Computed values

formula & case & functional & remark & C_Q(¹¹⁵In) [MHz] & quadrupolar asymmetry \\
\hline
a-InGaZnO4 at a low density of 4.75 g/cm³ & In atom (with a share of the trapped electrons; neighbours O at 2.02, 2.20 and 2.24 Å; nearest metal In at 2.77 Å; 2.14 Å from the defect) at an O vacancy holding one H (charge -1; as H on metal; the missing O was bonded to 2 In and 1 Zn; nearest metals In at 2.1 Å, In at 2.1 Å, Zn at 2.2 Å, Zn at 2.7 Å and Zn at 3.6 Å) & LAK on r²SCAN geometries & such values missed their lab check, which had only other elements; a learned potential made the glass; metals trap two of the electrons, and in HSE06 such forms are almost never as stable as charge +1 & -418 & 0.67 \\